Calculated properties

PuCl<sub>3</sub>, two-dimensional (2D) nanosheet; DFT (PBEsol); unit-cell parameter a 3.847 Å; lattice parameter b 8.443 Å; z<sub>max</sub> − z<sub>min</sub> of the atomic positions 4.074 Å
L12 Pd<sub>3</sub>Ti, vanadium incorporated on the Ti sublattice, on 1 of 8 sublattice sites; r2SCAN meta-GGA; unit-cell parameter a 3.893 Å; average distance from the dopant site to its 12 nearest neighbors 2.766 Å; volumetric strain based on volume per atom 0.000 %
monoclinic WBaO<sub>4</sub> (space group C2/c), point defect Zn<sub>W</sub>, on 1 of 4 sublattice sites; HSE06 hybrid DFT; unit-cell parameter a 5.687 Å; unit-cell edge length c 12.93 Å; average distance from the dopant site to its 4 nearest neighbors 1.942 Å; volumetric strain based on volume per atom 2.653 %
Zr7TaC4N4 (space group Pm); r2SCAN meta-GGA; unit-cell parameter a 7.797 Å; lattice parameter b 3.214 Å; unit-cell edge length c 7.864 Å; lattice angle β of the conventional cell 90.52 °
orthorhombic TiZrGe<sub>2</sub>O<sub>8</sub> (space group Cmm2), point defect Pd<sub>Ge</sub> (site 1 of 2), on 1 of 4 sublattice sites; DFT (PBEsol); unit-cell parameter a 6.431 Å; lattice parameter b 6.533 Å; unit-cell edge length c 6.071 Å; average distance from the dopant site to its 6 nearest neighbors 1.998 Å; volumetric strain based on volume per atom 1.458 %
tetragonal MoOCl<sub>4</sub> (space group I4), point defect N<sub>O</sub>, on 1 of 4 sublattice sites; r²SCAN+D3(BJ); unit-cell parameter a 8.280 Å; unit-cell edge length c 4.040 Å; average nearest-neighbor distance at the doped site 1.686 Å; volumetric strain based on volume per atom -1.095 %
stannite SnHgCu<sub>2</sub>Se<sub>4</sub> (space group I-42m); r2SCAN meta-GGA; unit-cell parameter a 5.864 Å; unit-cell edge length c 11.48 Å; vs experiment: a = 5.818, c = 11.48 Å (stannite, 300 K)
LiBaBO3 (space group P21/c), Ga substituting for B, 1 in 8; HSE06 hybrid DFT; unit-cell parameter a 6.618 Å; lattice parameter b 7.216 Å; unit-cell edge length c 7.407 Å; volumetric strain based on volume per atom 2.643 %
tetragonal H<sub>6</sub>AsNO<sub>4</sub> (space group I-42d); r2SCAN meta-GGA; unit-cell parameter a 7.583 Å; unit-cell edge length c 7.799 Å; vs experiment: a = 7.694 Å (298 K)
monoclinic Al<sub>3</sub>Ag<sub>7</sub>Ca<sub>2</sub> (space group P2/m); r2SCAN meta-GGA; unit-cell parameter a 5.658 Å; lattice parameter b 4.518 Å; unit-cell edge length c 9.321 Å
monoclinic CaOF (space group C2/m); HSE06 hybrid DFT; unit-cell parameter a 6.430 Å; lattice parameter b 3.926 Å; unit-cell edge length c 6.331 Å; lattice angle β of the conventional cell 97.94 °
HfRu3C (space group Pm-3m), P substituting for C, 1 in 8; r2SCAN meta-GGA; unit-cell parameter a 4.091 Å; average distance from the dopant site to its 6 nearest neighbors 2.147 Å; volumetric strain based on volume per atom 2.363 %
In<sub>3</sub>Y<sub>4</sub>Mg, (100)-oriented film, ~10 Å thick ({110} of the parent cubic lattice); DFT (PBEsol); unit-cell parameter a 5.234 Å; lattice parameter b 14.93 Å; mean distance to the closest neighbouring atom 3.185 Å; z<sub>max</sub> − z<sub>min</sub> of the atomic positions 8.134 Å
GeS2 (space group Fdd2), Li substituting for Ge (site 1 of 2), 1 in 12; r2SCAN meta-GGA; unit-cell parameter a 10.48 Å; lattice parameter b 23.36 Å; unit-cell edge length c 8.597 Å; average distance from the dopant site to its 4 nearest neighbors 2.345 Å; volumetric strain based on volume per atom 4.433 %
monoclinic AsOF (space group Cc); r²SCAN+rVV10; unit-cell parameter a 4.549 Å; lattice parameter b 9.199 Å; unit-cell edge length c 4.556 Å
tetragonal In<sub>2</sub>Ba<sub>3</sub>O<sub>5</sub>Se (space group P4/mmm); DFT (PBEsol); unit-cell parameter a 4.209 Å; unit-cell edge length c 11.50 Å
AlZrTe (space group P4/nmm); r2SCAN meta-GGA; unit-cell parameter a 4.593 Å; unit-cell edge length c 6.554 Å; theoretical density 5.904 g/cm^3; mean distance to the closest neighbouring atom 2.786 Å; average distance between Te and its 9 nearest neighbours 3.103 Å
tetragonal AuCo<sub>2</sub>Se<sub>4</sub> (space group I4<sub>1</sub>/amd), point defect Cl<sub>Se</sub>, on 1 of 16 sublattice sites; DFT (PBEsol); unit-cell parameter a 7.138 Å; unit-cell edge length c 10.10 Å; average distance from the dopant site to its 4 nearest neighbors 2.453 Å; volumetric strain based on volume per atom 0.160 %
tetragonal Ni<sub>2</sub>La<sub>2</sub>GeSi (space group P4mm), point defect As<sub>Si</sub>, on 1 of 4 sublattice sites; r2SCAN meta-GGA; unit-cell parameter a 4.249 Å; unit-cell edge length c 6.863 Å; average distance from the dopant site to its 4 nearest neighbors 2.592 Å; volumetric strain based on volume per atom 0.507 %
tetragonal In<sub>3</sub>Sc<sub>2</sub>YN<sub>6</sub> (space group P4mm); r2SCAN meta-GGA; unit-cell parameter a 3.299 Å; unit-cell edge length c 13.89 Å
monoclinic CdAg<sub>4</sub>Ge<sub>2</sub>S<sub>7</sub> (space group Cc), point defect Sn<sub>Ge</sub> (site 2 of 2), on 1 of 4 sublattice sites; r2SCAN meta-GGA; unit-cell parameter a 17.69 Å; lattice parameter b 6.899 Å; unit-cell edge length c 10.62 Å; average distance from the dopant site to its 4 nearest neighbors 2.417 Å; volumetric strain based on volume per atom 1.923 %
tetragonal CuSbAs<sub>2</sub> (space group I-42d); r2SCAN meta-GGA; unit-cell parameter a 5.772 Å; unit-cell edge length c 11.63 Å
SrNi2Sb2 (space group P4/nmm); r2SCAN meta-GGA; unit-cell parameter a 4.497 Å; unit-cell edge length c 10.21 Å; theoretical density 7.213 g/cm^3; mean distance to the closest neighbouring atom 2.729 Å; shortest interatomic distance d<sub>min</sub> 2.573 Å
rhombohedral LuLiS<sub>2</sub> (space group R-3m), point defect As<sub>S</sub>, on 1 of 14 sublattice sites; r2SCAN meta-GGA; unit-cell parameter a 3.849 Å; unit-cell edge length c 18.32 Å; average distance from the dopant site to its 6 nearest neighbors 2.779 Å; volumetric strain based on volume per atom 1.008 %
trigonal In<sub>3</sub>N<sub>2</sub>As (space group P3m1), point defect P<sub>As</sub> (site 2 of 2), on 1 of 6 sublattice sites; r2SCAN meta-GGA; unit-cell parameter a 3.750 Å; unit-cell edge length c 18.86 Å; average distance from the dopant site to its 4 nearest neighbors 2.485 Å; volumetric strain based on volume per atom -0.583 %
monoclinic V<sub>5</sub>S<sub>8</sub> (space group C2/m), point defect Ni<sub>S</sub> (site 2 of 3), on 1 of 16 sublattice sites; r2SCAN meta-GGA (remark: doubtful); unit-cell parameter a 11.52 Å; lattice parameter b 6.710 Å; unit-cell edge length c 8.118 Å; average distance from the dopant site to its 3 nearest neighbors 2.403 Å; volumetric strain based on volume per atom 1.398 %
hexagonal GaSc<sub>4</sub>N<sub>3</sub> (space group P6<sub>3</sub>/mmc), point defect S<sub>N</sub> (site 1 of 2), 16.7% S-doped; r2SCAN meta-GGA; unit-cell parameter a 3.249 Å; unit-cell edge length c 25.01 Å; average distance from the dopant site to its 6 nearest neighbors 2.574 Å; volumetric strain based on volume per atom 5.598 %
NbRh2Al3 (space group P4/mmm); r2SCAN meta-GGA; unit-cell parameter a 2.949 Å; unit-cell edge length c 9.905 Å; theoretical density 7.320 g/cm^3; mean distance to the closest neighbouring atom 2.612 Å; shortest interatomic distance d<sub>min</sub> 2.560 Å
trigonal PdCo (space group P-3m1); r2SCAN meta-GGA; unit-cell parameter a 2.659 Å; unit-cell edge length c 12.83 Å; theoretical density 10.48 g/cm^3; mean distance to the closest neighbouring atom 2.550 Å; shortest interatomic distance d<sub>min</sub> 2.480 Å
Cd2GeSiP4 (space group I-4), Se substituting for P, 1 in 20; r2SCAN meta-GGA; unit-cell parameter a 5.745 Å; unit-cell edge length c 10.73 Å; average distance from the dopant site to its 4 nearest neighbors 2.611 Å; volumetric strain based on volume per atom 1.396 %
orthorhombic Fe<sub>2</sub>RbTe<sub>3</sub> (space group C222<sub>1</sub>), point defect Co<sub>Fe</sub>, on 1 of 8 sublattice sites; r2SCAN meta-GGA; unit-cell parameter a 10.30 Å; lattice parameter b 12.70 Å; unit-cell edge length c 6.054 Å; average distance from the dopant site to its 7 nearest neighbors 2.738 Å; volumetric strain based on volume per atom -0.203 %
Ba2PtNi (space group R3m); r2SCAN meta-GGA; unit-cell parameter a 4.369 Å; unit-cell edge length c 25.63 Å